{"formula": "AlCu", "sg": "P4/mmm", "xc": "DFT (r2SCAN)", "remark": "doubtful: the cell and its end members may not have kept one structure", "alloy formation energy referenced to the Fm-3m phases of aluminum and copper [meV atom⁻¹]": -173.6}